[r2SCAN+rVV10] organosilicate glass (SiCOH) with two methyl groups to three Si (modelled as Si27C18O45H54), one Ar atom, at one cell's bottleneck, centred 1.54 Å from the nearest atom of the undisturbed glass, closest contact Ar to H 2.60 Å (remark: the glass is a bond-switching model): length of the hop over the barrier = 7.0 Å, largest net move of an atom of the glass in the hop over the barrier = 0.9 Å, barrier of that single hop from its shallower side (at coarser settings) = 0.41 eV, barrier of that single hop from its deeper side (at coarser settings) = 0.54 eV